Computed values

Calculations on S vacancy in W2Se3S (space group P-6m2) (in the growth that favours it most) with r2SCAN+rVV10 with HSE06 band edges yield a defect formation energy at the valence band maximum (q = 0) of 2.39 eV, a defect formation energy at the valence band maximum (q = -1) of 3.20 eV and a defect formation energy at the valence band maximum (q = -2) of 4.52 eV.
Calculations on an Y-on-Zn antisite in yttrium zinc selenide (Y₂ZnSe₄) (space group Fd3̄m) (at the defect's most favorable μ limit) with r2SCAN+rVV10 with HSE06 band edges yield a defect formation energy at the valence band maximum (q = +1) of -0.95 eV and a defect formation energy at the valence band maximum (q = 0) of 0.09 eV.
With r2SCAN with HSE06 band edges, we obtain for a vacant Br site in Sr₂CuO₂Br (space group R3̄m) (at the defect's most favorable μ limit) a defect formation energy at the valence band maximum (q = +1) of -0.10 eV and a defect formation energy at the valence band maximum (q = 0) of 2.63 eV.
Calculations on a vacant Bi site in BaBi₂B₄O₁₀ (space group P2₁/c) (Wyck. 4e, frac. coords 0.27 0.65 0.63, defect's lowest-energy growth limit) with r2SCAN with HSE06 band edges yield a defect formation energy at the valence band maximum (q = -3) of 9.48 eV.
With r2SCAN with HSE06 band edges, we obtain for interstitial Mg in karrooite (MgTi2O5) (space group Cmcm) (in the growth that favours it most) (remark: further charges may be stable) a defect formation energy at the valence band maximum (q = +2) of -6.17 eV and a defect formation energy at the valence band maximum (q = +1) of -2.18 eV.
With r2SCAN+rVV10 with HSE06 band edges, we obtain for F on the S site in InSiS₃ (space group C2/m) (Wyckoff 4i, x = 0.31, y = 0, z = 0.11, growth conditions giving the defect its lowest formation energy) a defect formation energy at the valence band maximum (q = +1) of -0.78 eV, a defect formation energy at the valence band maximum (q = 0) of 0.98 eV and a defect formation energy at the valence band maximum (q = -1) of 2.82 eV.
Calculations on Ga on Cu's site in CuGaTeS (space group Cc) (in the growth that favours it most) with r2SCAN with HSE06 band edges (remark: further charges may be stable) yield a defect formation energy at the valence band maximum (q = +2) of -0.13 eV, a defect formation energy at the valence band maximum (q = 0) of 1.79 eV, a defect formation energy at the valence band maximum (q = -1) of 3.57 eV and a defect formation energy at the valence band maximum (q = -2) of 5.24 eV.
With r2SCAN+rVV10 with HSE06 band edges, we obtain for F on I's site in α-ZrI2 (space group P21/m) (site 2e at 0.1 0.25 0.11, in the growth that favours it most) a defect formation energy at the valence band maximum (q = 0) of 0.88 eV.
With r2SCAN+rVV10 with HSE06 band edges, we obtain for Sb on Se's site in Na3SiSe4 (space group P21/c) (site 4e at 0.48 0.15 0.22, in the growth that favours it most) a defect formation energy at the valence band maximum (q = +1) of 1.29 eV, a defect formation energy at the valence band maximum (q = 0) of 2.14 eV and a defect formation energy at the valence band maximum (q = -1) of 3.79 eV.
With r2SCAN with HSE06 band edges, we obtain for Pd on the Zn site in wurtzite ZnO (space group P6₃mc) (at the defect's most favorable μ limit) a defect formation energy at the valence band maximum (q = +1) of 0.78 eV, a defect formation energy at the valence band maximum (q = 0) of 2.22 eV, a defect formation energy at the valence band maximum (q = -1) of 4.68 eV and a defect formation energy at the valence band maximum (q = -2) of 7.92 eV.
With r2SCAN+rVV10 with HSE06 band edges, we obtain for a Sb-on-Bi antisite in BiSbTe₃ (space group R3m) (at the defect's most favorable μ limit) a defect formation energy at the valence band maximum (q = 0) of -0.01 eV.
With r2SCAN with HSE06 band edges, we obtain for interstitial Li in Ca4(CN2)N2 (space group Pnma) (in the growth that favours it most) a defect formation energy at the valence band maximum (q = +1) of -0.41 eV.